HSE06 + Boltzmann transport with a constant mean free path gives CsCl-type YTl [No. 221] (geometry optimized at the r²SCAN level) (remark: not checked against measurements) a transverse orbital magnetoresistance Δρ/ρ at Bλ = 100 T nm (averaged over three axes) of 0.62 %, a transverse orbital magnetoresistance Δρ/ρ at Bλ = 1000 T nm (averaged over three axes) of 36 %, a longitudinal orbital MR ratio [ρ(B) − ρ(0)]/ρ(0) at Bℓ = 100 T nm, three-axis mean of 0.31 % and a longitudinal orbital MR ratio [ρ(B) − ρ(0)]/ρ(0) at Bℓ = 1000 T nm, three-axis mean of 16 %.
r2SCAN+rVV10 gives wurtzite AlN with La on 25% of the cation sites, with the dopants filling adjacent basal planes in turn (stress-free, Al36La12N48 cell) (remark: the cell is held, and may deform if free) an effective polar-mode frequency perpendicular to the c-axis of 479 cm⁻¹ and an effective polar phonon frequency parallel to c of 472 cm⁻¹.
HSE gives aluminum hopping between interstitial positions in beta-Ga2O3 [No. 12] (path: the lowest for long-range travel along one line, charge +3) (remark: not checked against measurements) a diffusion barrier of 0.81 eV.
r²SCAN predicts that phosphorus vacancies in zinc-blende GaP (in the q = +3 charge state) (remark: a lower structure may have been missed; this charge state may not be the stable one) has a vacancy–Ga distance (4 nearest Ga atoms) of 2.89 Å.